{"formula": "hydroxylated m-ZrO2 (001) surface, bridging OH density 7.5 nm⁻², following replacement of 7.5 OH nm⁻² by Br", "case": "periodic surface cell, 1.07 nm² in area", "xc": "r²SCAN+rVV10", "remark": "from a provisional projection", "average ICOHP of the Br-Zr bonds for added Br coordinated to 2 Zr [eV]": -2.71, "mean ICOBI per Br–Zr bond, added Br with 2 Zr neighbors": 0.49}